First-principles data

## Ca<sub>3</sub>NP (space group Pm-3m), electrons as charge carriers
HSE06 + spin-orbit coupling results
(S²σ/τ)_max at T = 300 K: 5.5 ×10¹⁰ W/(m K² s)
(S²σ/τ)_max at T = 600 K: 15 ×10¹⁰ W/(m K² s)
(S²σ/τ)_max at T = 900 K: 28 ×10¹⁰ W/(m K² s)

## F<sub>2</sub>O<sub>3</sub>Sr<sub>2</sub>Ti (space group P4/nmm)
r²SCAN results
per-axis rms displacement of Sr atoms from equilibrium at 0 K: 0.040 angstrom
per-axis rms displacement of Ti atoms from equilibrium at 0 K: 0.038 angstrom
per-axis rms displacement of O atoms from equilibrium at 0 K: 0.060 angstrom
per-axis rms displacement of F atoms from equilibrium at 0 K: 0.067 angstrom